{"compound": "CdSiN2", "space_group": "R3m", "method": "DFT-PBE", "remark": "without LO-TO splitting", "highest Γ-point phonon frequency [1/cm]": 1041}